PbSnSTe (Pmm2) by DFT-r2SCAN → formation energy -0.42 eV/atom
Sb4As2TeS3 (Cm) by PET-OMAD-S (machine-learned potential) (remark: doubtful: it includes the strain energy of another functional's geometry) → formation energy -0.14 eV/atom
AlGa3Se6 (Cm) by DFT-PBEsol → formation energy -0.61 eV/atom
Ba6Mg6In4GaGe (P-62m) by DFT-PBEsol → formation energy -0.31 eV/atom
SnSiO4 (Cmmm) by MACE-MPA-0 (machine-learned potential) → formation energy -2.18 eV/atom
SrCa5Zn6 (Cmmm) by r²SCAN+SOC (remark: doubtful: it includes the strain energy of another functional's geometry) → formation energy -0.21 eV/atom
In2ZnN (Cmcm) by DFT-PBEsol → formation energy 0.24 eV/atom
Sb2SSe2 (R3m) by rVV10 → formation energy -0.28 eV/atom